{"compound": "MgO", "space_group": "Fm-3m", "system": "B on Mg's site next to interstitial H, charge +1, spin 1/2, about Cs symmetry, nucleus: O with 1 B at 1.51 Å and 5 Mg at 2.10 to 2.38 Å, 1.51 Å from the atom with the most spin, mean of 2 alike", "method": "r2SCAN on HSE06 geometries", "remark": "this charge is never the stable one; in a test radical the isotropic part was over 25% off the all-electron value", "isotropic ¹⁷O hyperfine coupling a [MHz]": -47.3, "axial ¹⁷O hyperfine coupling b (A∥ = a + 2b) [MHz]": -9.59}
{"compound": "non-crystalline Ga-Zn oxide of metal composition Ga:Zn = 2:1", "system": "13 O atoms (those within 4 Å of the defect) at an O vacancy (charge +2; the missing O was bonded to 2 Ga and 1 Zn; nearest metals Ga at 1.9 Å, Ga at 2.0 Å, Zn at 2.0 Å, Zn at 3.2 Å and Ga at 3.3 Å)", "method": "DFT-r2SCAN", "remark": "not checked against measurements; a learned potential made the glass; includes a lasting rearrangement of the glass; without the cell's charged background, about 0.2 eV higher per unit of positive charge", "mean initial-state O 1s binding-energy shift (relative to the same atoms without the defect) [eV]": -0.03}
{"compound": "4H-SiC", "system": "Ga-B pair (GaSi–BSi), 4H polytype, charge -1, spin 1/2, on the hexagonal site of Si and the hexagonal site of Si, about C1 symmetry, nucleus: C with 1 B at 1.67 Å, 2 Si at 1.89 Å and 1 Ga at 2.15 Å, with the most spin", "method": "PBEsol on HSE06 geometries", "isotropic ¹³C hyperfine coupling a [MHz]": 23.3, "axial ¹³C hyperfine coupling b (A∥ = a + 2b) [MHz]": 24.7, "net spin on the atom (in its Voronoi cell) [electrons]": 0.261}
{"compound": "the reaction Si3H8* → SiH3SiH2SiH2* + H* on Ru/Si-terminated CsCl-type RuSi(110) precovered with 12.3 F per nm²", "system": "0.97 nm² cell", "method": "harmonic transition-state theory on RPBE//rev-vdW-DF2", "remark": "the layer has a lower arrangement that the search missed; the surface itself rearranges; counts from the reactant's rearranged layer; may include a further rebuilding of the surface", "log10 of the reaction probability per collision from the gas (300 °C, if the layer doesn't block it)": -18.2}
{"compound": "3-layer stack of α-In2Se3-type Ga2Se3 (fourfold side down) in AbBcA BcCaB CaAbC stacking", "system": "site order: bottom to top, uppercase = anion", "method": "rev-vdW-DF2", "remark": "not checked against measurements; rough, as the gap is nearly or fully closed", "mean electrostatic potential at layer 2's atoms minus layer 1's (from the bottom) [mV]": -563.9, "mean electrostatic potential at layer 3's atoms minus layer 2's (from the bottom) [mV]": -508.3}
{"compound": "α-phase Ga2O3 (R-3c) where Ta occupies 1.56% of the Ga sites, dopant density 6.5 × 10²⁰ cm⁻³", "system": "neutral dopant array, unrelaxed cell (undoped r2SCAN lattice), site symmetry 1, SOC off", "method": "DFT-r2SCAN", "remark": "not checked against measurements; another form is close in energy, and other methods may prefer it", "mean energy of the lowest minority-spin Ta d level in the conduction band (above the valence band edge) [eV]": 5.30, "bottom of the lowest minority-spin Ta d level in the conduction band (above the valence band edge) [eV]": 5.20, "top of the lowest minority-spin Ta d level in the conduction band (above the valence band edge) [eV]": 5.40, "filling of the lowest minority-spin Ta d level in the conduction band [%]": 0.0, "share on Ta of the lowest minority-spin Ta d level in the conduction band [%]": 68}
{"compound": "amorphous In-Zn oxide (In:Zn = 1:2)", "system": "H on metal at an O vacancy holding two H (charge +2)", "method": "HSE06 on r2SCAN geometries", "remark": "such values missed their lab check, which had only other elements; a learned potential made the glass", "size of the quadrupole coupling C_Q of ²H (mean over 7 sites) [MHz]": 0.047, "size of the quadrupole coupling C_Q of ²H (lowest of 7 sites) [MHz]": 0.033, "size of the quadrupole coupling C_Q of ²H (highest of 7 sites) [MHz]": 0.060, "scatter (1σ) of the size of the quadrupole coupling C_Q of ²H (over 7 sites) [MHz]": 0.009}
{"compound": "Nb1 Si2", "space_group": "P6_222", "system": "Zr diffusion via vacancies, substituting for Nb, as a complex with a vacant Nb site", "method": "optB86b-vdW on r2SCAN geometries", "remark": "the same calculation in r2SCAN missed its lab check; an upper bound", "activation energy of diffusion at a fixed vacancy concentration [eV]": 4.59}
{"compound": "O3 W1", "space_group": "P2_1/c", "system": "Se atom occupying an O lattice site (SeO), 4e Wyckoff site, 2 W neighbours, mean distance 1.97 Å", "method": "r2SCAN with HSE06 band edges", "remark": "a lower state may be missing; a charge may not be stable; a further charge may be stable", "highest stable charge [e]": 6}
{"compound": "hydroxylated α-Al2O3(0001), with 15.3 bridging OH per nm²", "system": "band of the O-H stretch of OH bonded to two Al (the lower in wavenumber of 2 such; one mode per cell) at the reacting site before the step Ru(chd)(CO)3 → Ru(chd)(CO)2* + CO (chd = 1,3-cyclohexadiene), 1.4 nm² cell", "method": "DFT-PBEsol", "mean length of the stretching bonds [Å]": 0.973}
{"compound": "interstitial O near the interface of amorphous HfO2 on amorphous InGaZn4O7", "system": "2.4 Å into the amorphous HfO2 from interface 1, bonded to 3 Hf + 1 O at charge +2, bonded to 4 Hf at charge -2", "method": "DFT-HSE06", "remark": "one site in one model; the defect moves or rebonds away from this site; this method missed its lab check; includes rebonding", "mass-weighted displacement ΔQ between the charge states (+2/0) [amu^½ Å]": 19.4}
{"compound": "fluorinated anatase TiO2(001) with 4.7 terminal F/nm², after 2:1 F-for-O substitution at 1.6 O/nm²", "system": "reaction O(surface) + F2(g) → 2 F(surface) + 1/2 O2(g), surface area of 1.28 nm² per cell", "method": "rev-vdW-DF2//r2SCAN+rVV10", "remark": "not checked against measurements; a rebuilt layer, which a real surface needn't reach", "mean reaction energy (from zero up to this coverage) [eV]": -4.26}
{"compound": "Nb substituting for one Si atom at a depth of 2.6 Å in Si/Ti-terminated Ti5Si3(0001)", "method": "RPBE on rescaled rev-vdW-DF2 geometries", "remark": "the same calculation in rev-vdW-DF2 missed its lab check on pure metals", "substitution energy (Nb taken from solid Nb, Si returned to solid Si) [eV]": 2.97, "segregation energy (from the like site 5.1 Å deep, negative if this site is favored) [eV]": -0.31}
{"compound": "clean GaN(000-1)-2×2 with Ga adatoms", "system": "neutral Ca atom on Ga's site, 1.05 nm² cell", "method": "rev-vdW-DF2//r2SCAN+rVV10", "remark": "r2SCAN+rVV10 missed its lab check; the polar slab has an unscreened field", "segregation energy from the sixth atomic layer to an adatom's place (negative if favourable) [eV]": -4.07, "segregation energy from the sixth atomic layer to the second atomic layer (negative if favourable) [eV]": -2.42, "segregation energy from the sixth atomic layer to the fourth atomic layer (negative if favourable) [eV]": -0.17}
{"compound": "the reaction CH3N(CH)CH2* → CH3NCH2* + CH* on Pt(111)", "method": "rev-vdW-DF2", "remark": "not checked against measurements", "reaction energy (each species adsorbed separately) [eV]": -0.15}
{"compound": "amorphous In-Ga oxide (In:Ga = 1:5)", "system": "O atom (bonded to 3 Ga; 3.87 Å from the defect) at interstitial H (charge +1; as a hydroxyl; nearest metals Ga at 2.5 Å, Ga at 2.6 Å, In at 2.7 Å, Ga at 3.2 Å and Ga at 3.4 Å)", "method": "LAK on r2SCAN geometries", "remark": "such values missed their lab check; a learned potential made the glass; includes a lasting rearrangement of the glass", "quadrupole coupling C_Q of ¹⁷O [MHz]": 6.04}
{"compound": "clean hexagonal La2O3(0001)", "system": "surface O atom (bonded to 3 La, and to Ru of the adsorbate; 0.1 Å above the adsorbate-free surface's top heavy atom) beside intact adsorbed RuO4, θ = 0.83 nm⁻²", "method": "r2SCAN on r2SCAN+rVV10 geometries", "remark": "a little less sure, as it converged slowly", "Bader charge of O (with the core hole, counting its charge) [e]": -0.82}
{"compound": "a-In–Ga–Zn–O with cation ratio In:Ga:Zn = 10:1:1", "system": "In atom (neighbours O at 2.05, 2.06, 2.11, 2.15 and 2.30 Å; nearest metal In at 3.30 Å; 3.4 Å from the defect) at interstitial H (charge +1; as a hydroxyl; nearest metals Ga at 2.4 Å, In at 2.6 Å, In at 2.8 Å, In at 2.9 Å and Zn at 3.2 Å)", "method": "HSE06 on r2SCAN geometries", "remark": "such values missed their lab check, which had only other elements; a learned potential made the glass; includes a lasting rearrangement of the glass; the sign means little, as η is near 1", "quadrupole coupling C_Q of ¹¹⁵In [MHz]": 259, "field-gradient asymmetry η": 0.99}
{"compound": "monoclinic ZrO2", "space_group": "P2_1/c", "system": "vacancy-Ga pair (VO–GaZr), charge 0, spin 1/2, on the O site with 3 Zr at a mean 2.09 Å, about C1 symmetry, nucleus: Zr with 7 O at 2.06 to 2.29 Å, 3.4 Å from the atom with the most spin", "method": "PBEsol on HSE06 geometries", "remark": "hardly checked against measurements for such a metal; this charge is never the stable one; the orbital term is left out, and may be large; the isotropic part lacks core polarization", "axial ⁹¹Zr hyperfine coupling b (A∥ = a + 2b) [MHz]": 0.37}
{"compound": "ordered Hf0.5Zr0.5O2", "space_group": "Pc", "system": "N-F pair (NO–FO), polar orthorhombic phase, Hf and Zr in alternate (001) planes, charge +1, spin 1/2, on the O site with 1 Hf and 2 Zr at a mean 2.11 Å and the O site with 2 Hf and 1 Zr at a mean 2.11 Å, about C1 symmetry, nucleus: Zr with 6 O at 2.03 to 2.30 Å and 1 N at 2.22 Å, 2.22 Å from the atom with the most spin", "method": "r2SCAN on HSE06 geometries", "remark": "this charge is never the stable one; the isotropic part is numerically unsure by about 3 MHz; the isotropic part lacks core polarization; in a test radical the isotropic part was over 25% off the all-electron value", "isotropic ⁹¹Zr hyperfine coupling a [MHz]": 11.1}
{"compound": "gas-phase dissociation Te(NH2)(NEt2) → Te(NEt2) + NH2", "method": "CCSD(T)//ωB97X-D3(BJ)", "remark": "not checked against measurements", "bond dissociation energy at 0 K [eV]": 2.20}
{"compound": "a shorted capacitor of polar (Pca21) HfO2 (111) between Ru(0001) electrodes", "system": "6 cation planes thick, hcp Ru strained to fit the film, abrupt single-domain model, polarization counted from cubic fluorite, with 1/2 H added for each outermost cation at its top interface, polarized toward the top interface, planes counted from the interface that the polarization points away from", "method": "r2SCAN+rVV10", "remark": "not checked against measurements", "out-of-plane polar cation-anion offset in cation plane 1 [Å]": 0.15, "out-of-plane polar cation-anion offset in cation plane 2 [Å]": 0.18, "out-of-plane polar cation-anion offset in cation plane 3 [Å]": 0.17, "out-of-plane polar cation-anion offset in cation plane 4 [Å]": 0.18, "out-of-plane polar cation-anion offset in cation plane 5 [Å]": 0.17, "out-of-plane polar cation-anion offset in cation plane 6 [Å]": 0.21}
{"compound": "non-crystalline In-Ga oxide of metal composition In:Ga = 3:1", "system": "O vacancy (charge +1)", "method": "DFT-r2SCAN", "remark": "not checked against measurements; a learned potential made the glass; such forms are almost never the stable ones; most sites may ionize in a larger cell", "standard deviation of the whole ESR pattern from In, Ga and H hyperfine splittings (mean over 16 sites) [mT]": 151.9, "standard deviation of the whole ESR pattern from In, Ga and H hyperfine splittings (lowest of 16 sites) [mT]": 61.4, "standard deviation of the whole ESR pattern from In, Ga and H hyperfine splittings (highest of 16 sites) [mT]": 547.3, "scatter (1σ) of the standard deviation of the whole ESR pattern from In, Ga and H hyperfine splittings (over 16 sites) [mT]": 126.4}
{"compound": "GaN:Zn,Sn (4.17 and 4.17 cat%, respectively), layered hexagonal structure with the layers fixed flat", "system": "fully relaxed Ga44Zn2Sn2N48 supercell, one special quasi-random structure", "method": "r2SCAN+rVV10", "volume per cation site [Å³]": 22.54, "c/a ratio": 1.426}